{"compound": "Ag-doped Σ7 (321)[-111] symmetric tilt grain boundary in fcc Cu", "system": "substituting on the most open Cu site, one solute atom per 0.96 nm²", "method": "r²SCAN", "remark": "this method missed its lab check", "E_seg relative to a substitutional site in bulk Cu (negative if bound) [eV]": -0.56}
{"compound": "amorphous In-Ga-Zn oxide (In:Ga:Zn = 2:1:2)", "system": "O atom (bonded to 2 Ga and 1 Zn; 2.93 Å from the defect) at interstitial H (charge -1; as a hydroxyl; nearest metals Zn at 2.3 Å, Ga at 2.5 Å, Ga at 2.5 Å, Zn at 2.6 Å and Zn at 2.8 Å)", "method": "HSE06 on r2SCAN geometries", "remark": "such values missed their lab check; a learned potential made the glass; metals trap two of the electrons, and in HSE06 such forms are almost never as stable as charge +1", "¹⁷O quadrupolar coupling constant C_Q [MHz]": 4.87}
{"compound": "a-InGaZnO4 (low density, 5.53 g/cc)", "system": "In atom (bonded to 6 O; to 5 O without the defect; 3.98 Å from the defect) at an O vacancy holding one H (charge -1; as H on metal; the missing O was bonded to 1 In and 2 Zn; nearest metals Zn at 1.2 Å, In at 1.9 Å, Zn at 2.1 Å, Ga at 3.1 Å and Zn at 3.7 Å)", "method": "r²SCAN", "remark": "such values missed their lab check, which had only other elements; a learned potential made the glass; metals trap two of the electrons, and in HSE06 such forms are almost never as stable as charge +1; includes a lasting rearrangement of the glass", "¹¹⁵In NQCC (C_Q) [MHz]": 218, "electric field gradient asymmetry parameter": 0.65}
{"compound": "a-In–Ga–Zn–O with cation ratio In:Ga:Zn = 1:1:2", "system": "O atom (bonded to 1 In and 3 Zn; 3.43 Å from the defect) at interstitial H (charge -1; as a hydroxyl; nearest metals Ga at 2.3 Å, Zn at 2.4 Å, Zn at 2.5 Å, Zn at 2.5 Å and In at 3.1 Å)", "method": "r²SCAN", "remark": "not checked against measurements; a learned potential made the glass; it may ionize in a larger cell; metals trap two of the electrons, and in HSE06 such forms are almost never as stable as charge +1; without the cell's charged background, about 0.2 eV higher per unit of positive charge; with the core hole its sign may differ", "O 1s binding energy shift in the initial-state approximation, relative to the O mean in the pristine film [eV]": -0.10, "initial-state contribution to the O 1s binding energy shift, referenced to the same atom with no defect present [eV]": 0.17}
{"compound": "[V(OH)3(H2O)3] in aqueous solution", "system": "octahedral, triplet", "method": "ωB97M-V/SMD//B3LYP-D4 with no outer waters", "q_IAO(V) [e]": 1.41, "mean partial charge per coordinated hydroxide in the intrinsic atomic orbital basis [e]": -0.60, "average intrinsic atomic orbital (IAO) charge per coordinated water molecule [e]": 0.13, "q_IAO(most positive H) [e]": 0.433, "V atomic spin density": 2.00}
{"compound": "gas-phase reaction Co(vtms)(CO)2(NO) → Co(CO)2(NO) + SiMe3(vinyl)", "system": "vtms: vinyltrimethylsilane", "method": "a collision-limit estimate on ωB97M-V//PBE0-D3(BJ)", "remark": "not checked against measurements; the functionals disagree widely; spin-contaminated", "log10(k∞,max/s⁻¹) at 200 °C": 9.2, "log10(k∞,max/s⁻¹) at 300 °C": 11.1, "log10(k∞,max/s⁻¹) at 400 °C": 12.5}
{"compound": "gas-phase reaction Al(CH2CHCH2)I2 → AlI + CH2CHCH2I", "method": "optB88-vdW//PBE0-D3(BJ)", "remark": "the same calculation in ωB97M-V missed its lab check on main-group barriers; the saddle lies below the separated products; a bond opens before this saddle, over an unknown barrier", "activation enthalpy at 298 K (one step) [kJ mol⁻¹]": 192.5}
{"compound": "tetragonal copper dialuminide", "space_group": "I4/mcm, No. 140", "system": "carbon interstitial (C_i)", "method": "RPBE", "remark": "not checked against measurements", "formation energy relative to the most stable C site in the extreme Cu-rich limit, where a native defect has zero formation energy [eV]": 0.00, "formation energy relative to the most stable C site in the extreme Al-rich limit, where a native defect has zero formation energy [eV]": 0.00, "formation energy above that of the most favorable C site, for chemical potentials at the middle of their allowed range [eV]": 0.00}
{"compound": "the reaction TiI4* + AlI3* → AlI4* + TiI3* on Al-terminated γ-TiAl(110)", "method": "harmonic transition-state theory on r2SCAN+rVV10//rev-vdW-DF2", "remark": "the same calculation in rev-vdW-DF2 missed its lab check on barriers; the energy of spin polarization is rev-vdW-DF2's; close to its periodic image, so may depend on the cell's size; only an estimate, as no saddle converged; the slab's lower magnetic state isn't used; a reactant or product has no intact minimum", "log10 of the site-normalized backward rate constant in s⁻¹ at unit coverages, 300 °C": 4.9}
{"compound": "Si-terminated C54 TiSi2(010) roughened by a half-monolayer strip of its own atoms between two straight steps", "system": "cut with its top layer 0.72 Å above the next (Ti) layer, steps about 12.8 Å apart, 122 Å² surface cell, with a the shortest axis and c the longest", "method": "r²SCAN", "remark": "not checked against measurements; the bare face reconstructs in this cell", "k∥-conserving fraction of electron reflection": 0.38, "interband reflection probability of electrons": 0.45}
{"compound": "gas-phase negative ion formation via e⁻ + SnH2(AsH3) → SnH(AsH3) + H⁻", "method": "PBE0-D3(BJ)//ωB97X-D3(BJ)", "remark": "not checked against measurements", "minimum energy thermochemically required for the reaction at 0 K [eV]": 1.99}
{"compound": "SnF2Br⁺ formation from gaseous SnF2Br2⁺ by neutral loss of Br", "method": "ωB97M-V//ωB97X-D3(BJ)", "remark": "not checked against measurements", "E_diss at 0 K [eV]": 1.11}
{"compound": "third intermediate in the aqueous cleavage of the Si-N bond of Si(OSiH3)2(NH2)-NHSiH3 (a cluster model of silicon oxynitride) by acid hydrolysis with H3O⁺", "system": "3 further explicit waters, etchant at 1 mol/L, associative path; at this point: adduct", "method": "ωB97M-V/SMD//B3LYP-D4", "Wiberg bond order (WBO) of the silicon–nitrogen bond to the leaving group": 0.45, "IAO net charge q(Si) of the central atom [e]": 1.84, "IAO partial charge of the leaving nitrogen atom [e]": -0.93}
{"compound": "CH3OH* dissociation to CH2OH* + H* on the IrAl(110) surface exposing both Al and Ir", "method": "RPBE//rev-vdW-DF2", "ETS − EIS, with the adsorbed reactant as initial state [eV]": 1.01, "transition-state energy referenced to the vapour-phase reactant [eV]": 0.76}
{"compound": "W in place of one Co atom 0.9 Å below the Co/Si-terminated CoSi(100) surface", "method": "r2SCAN+rVV10 on rescaled rev-vdW-DF2 geometries", "remark": "the same calculation in rev-vdW-DF2 missed its lab check on pure metals; the slab may have a lower magnetic state; the clean slab may be magnetic", "E_f(W_Co) vs. solid W and FM bulk Co [eV]": 1.47}
{"compound": "alpha-quartz SiO2", "space_group": "P3221", "system": "Zr on Si's site next to interstitial H, charge 0, spin 1/2, about C1 symmetry, nucleus: O with 2 Si at 1.61 to 1.62 Å, 3.36 Å from the atom with the most spin", "method": "DD-PBE0 on HSE06 geometries", "remark": "this charge is never the stable one", "a_iso(¹⁷O) [MHz]": -15.0, "anisotropic ¹⁷O hyperfine coupling constant b (A∥ = a + 2b) [MHz]": -1.32, "CQ(¹⁷O) [MHz]": -5.50, "integrated spin magnetization in the atom's Voronoi volume [electrons]": 0.034}